When V2NiGaN (P4/mmm) is calculated with r2SCAN, the density of electronic states g(E) within roughly 0.2 eV on either side of the Fermi level is 0.502 states/eV per atom. We ran LDA on rhombohedral V4ZrCN4 (R3m) (P = 7.5 GPa) and found that its density of electronic states g(E) within roughly 0.2 eV on either side of the Fermi level is 0.656 states/eV per atom. When rhombohedral Ni4GeSi3 (R3) (biaxially strained by -0.5% in the (11-20) plane) is calculated with PBE, the density of electronic states g(E) within roughly 0.2 eV on either side of the Fermi level is 0.335 states/eV per atom. When C54 titanium disilicide (uniaxial strain ∥ [010]: +1%) is calculated with PBEsol, the density of electronic states g(E) within roughly 0.2 eV on either side of the Fermi level is 0.366 states/eV per atom, the strain energy Es is 1.150 meV atom⁻¹ and the uniaxial stress (tension positive) is 3.211 GPa. We ran LDA on tetragonal Fe2Co3Ag3 (P4mm) and found that its density of electronic states g(E) within roughly 0.2 eV on either side of the Fermi level is 0.789 states/eV per atom, its spin polarization around the Fermi energy is -55.82 % and its largest local magnetic moment (spin contribution) is 2.786 μ_B. When breithauptite (nickel antimonide) (P63/mmc) (uniaxial strain ∥ [0001]: +1%) is calculated with LDA, the density of electronic states g(E) within roughly 0.2 eV on either side of the Fermi level is 0.465 states/eV per atom, the average Fermi velocity is 6.463 10⁵ m/s, the strain energy Es is 0.504 meV atom⁻¹ and the uniaxial stress (tension positive) is 1.557 GPa. We ran revPBE+D3(BJ) on cubic AuCdSb (F-43m) (uniaxial strain ∥ [001]: +2.4%) and found that its density of electronic states g(E) within roughly 0.2 eV on either side of the Fermi level is 0.305 states/eV per atom and its average Fermi velocity is 8.900 10⁵ m/s. When monoclinic Li2GaVO4 (C2/m) (fixed Li2GaAlO4 cell) is calculated with LDA, the density of electronic states g(E) within roughly 0.2 eV on either side of the Fermi level is 0.355 states/eV per atom, the spin polarization around the Fermi energy is 99.25 % and the largest local magnetic moment (spin contribution) is 1.752 μ_B.